When polar Pca2₁ HfO2 with cation-site fractions of 6.25% Y and 6.25% Nb (at zero stress, single quasirandom Hf28Y2Nb2O64 supercell without domain walls, tensor axes: 1 long axis, 3 along P (P = 0 in fluorite)) is calculated with LDA (remark: not checked against measurements), the elastic constant C44 is 93 GPa, the elastic constant C55 is 97 GPa and the elastic constant C66 is 139 GPa.
When wurtzite Al0.67Sc0.33N with 16.7% B on the cation sublattice ((0001) film, equibiaxial strain +1%, one SQS realization (Al24Sc16B8N48), lowest unconstrained path found for polarization switching in 48 f.u.) is calculated with r2SCAN+rVV10 (remark: not checked against measurements), the polarization reversal barrier is 75.0 meV per formula unit.
When adsorbed SF6 on amorphous SiO2 at an OH coverage of 4.1 groups per nm² (molecular adsorbate, areal density 0.69 nm⁻²) is calculated with RPBE-D3//r2SCAN+rVV10 (remark: the same calculation in r2SCAN+rVV10 missed its lab check; one small patch, and a learned potential made the glass; the surface is metastable, as it has a lower form), the E_ads (negative for stable adsorption) is -0.33 eV.
When an N dangling bond (backed by two Ga and one Al) near the interface of Al2O3 on Al0.25Ga0.75N(0001) (1.1 Å into the Al0.25Ga0.75N from interface 2, the N face, (000-1), of Al0.25Ga0.75N against Al2O3, total charge +1, reaction: among the atoms of N-H + H on an anion, a step that breaks N-H and O-H and forms N-H and O-H) is calculated with r2SCAN (remark: one path at one site in one model; a more direct path may be much lower; more than one step, with one saddle converged; not checked against measurements), the activated-complex energy relative to an isolated uncharged dangling bond, H2 in vacuum and a hole at the Al0.25Ga0.75N valence-band top is -2.28 eV.
We ran HSE06 ΔSCF on r2SCAN+rVV10 geometries on an N atom (in C6H18HfN3; bonded to 2 C and Hf; one of 3 alike) of the adsorbed product of the step O-H* + Hf(NMe2)4 → O-Hf(NMe2)3* + HNMe2 on β-Si3N4(0001) (6.0 OH/nm², 6.0 NH/nm²) (surface concentration Γ = 0.67 nm⁻²) (remark: its lab check passed, but had no case like this; the surface is metastable, as it has a lower form; the product may have lower forms) and found that its N 1s core-level binding energy (CLBE, from the surface's pre-adsorption vacuum level, aligned to one measured peak) is 403.33 eV and its N 1s CLS relative to the substrate component is 0.43 eV.
We ran PBEsol on r2SCAN+rVV10 geometries on Sc-doped SrHfO3 perovskite with 1 Sc on Hf sites and 1 interstitial hydrogen per 8 f.u. (most favorable arrangement found, cell and ions relaxed, space group P1, referred to pseudo-cubic axes a ≤ b ≤ c) (remark: not checked against measurements) and found that its average strontium Born charge along a is 2.52 e, its site-averaged b-axis Born effective charge of strontium is 2.51 e, its site-averaged BEC of Sr along c is 2.48 e, its average hafnium Born charge along a is 5.67 e, its site-averaged b-axis Born effective charge of hafnium is 5.69 e and its site-averaged BEC of Hf along c is 5.59 e.
We ran LDA on r2SCAN geometries on glide on (111) with slip vector 1/2[1-10] in intermetallic Cu3Au (Pm-3m, cubic) (glide-plane interlayer distance 2.22 Å, stretched 3% perpendicular to the slip plane, enthalpy at that constant normal stress) (remark: not checked against measurements) and found that its γ_usf, relaxed parallel as well as perpendicular to the slip plane is 264 mJ/m².
We ran HSE06 on r2SCAN geometries on an In atom (bonded to 5 O at 2.05 to 2.29 Å) in amorphous InGaZnO4 of low density (4.75 g/cm³) (defect-free, quenched sample 6) (remark: such values missed their lab check, which had only other elements; a learned potential made the glass) and found that its ¹¹⁵In nuclear quadrupole coupling constant (C_Q) is 268 MHz.
We ran HSE06 on substitutional F at the O site in a-InGaZnO with In:Ga:Zn = 2:3:1 (EF = EC, with ½F2 and ½O2 as reference states) (remark: a learned potential made the glass; not checked against measurements; some of its traps are shallow in r2SCAN, and may ionise in a larger cell) and found that its σ of the defect formation energy E^f over all sampled sites for q = -1 is 0.70 eV.
When an F atom (bonded to Si; F-Si 1.63 Å) of intact adsorbed SiF4 on non-crystalline Al2O3 carrying 7.2 OH per nm² of surface (surface concentration Γ = 0.90 nm⁻²) is calculated with HSE06 ΔSCF on r2SCAN+rVV10 geometries (remark: its lab check passed, but had no case like this; one small patch, and a learned potential made the glass; the surface is metastable, as it has a lower form; a bond of the surface opens), the F 1s core-level binding energy (CLBE, from the surface's pre-adsorption vacuum level, aligned to one measured peak) is 691.20 eV.
We ran r2SCAN on a substitutional Ge dopant next to a single vacancy in body-centered cubic tungsten (in the lowest-energy configuration along its migration path) (remark: the same calculation in PBEsol missed its lab check) and found that its minimum principal component of the elastic dipole tensor (positive = expansive) is -16.0 eV, its intermediate principal elastic dipole component (sign convention: positive = expansive) is -12.4 eV and its highest principal component of the elastic dipole tensor, P_max (positive for expansion of the host) is -12.4 eV.
We ran HSE06 + one-dimensional multiphonon theory on B at the Si position next to a C vacancy defect in 4H-silicon carbide (C at the h site, Si at the k site, total moment 0 μB for q = +1 and 1 μB for q = 0, metastable geometry for q = +1) (remark: from an extrapolated curve; other routes probably dominate; such values missed their lab check badly, and real capture can be far faster) and found that its direct multiphonon-emission cross section for conduction-band electron capture at 300 K, q = +1 is 4.2e-15 cm², its direct multiphonon-emission cross section for conduction-band electron capture at 150 K, q = +1 is 5.5e-15 cm², its direct multiphonon-emission cross section for conduction-band electron capture at 450 K, q = +1 is 4.6e-15 cm², its electron capture coefficient Cn at 300 K by direct multiphonon capture, initial charge state +1 is 8.2e-08 cm³/s and its activation energy of the electron capture cross-section near 300 K, charge state +1 is 0.00 eV.